Task: estimate the PBE result for neutral tin on the silicon site (SnSi) in GeSiCSn [R3m, no. 160] (supercell size: 28 atoms, reference: pure elements) (remark: doubtful: it includes the strain energy of another functional's geometry).
Answer: formation enthalpy 1.5 eV

Q: What does HSE06@PBE give for a two-dimensional structure of 3R-tungsten disulphide [R3m, no. 160] (N = 5 layers) (remark: doubtful)?
A: The conduction band minimum below the vacuum level is 3.9 eV.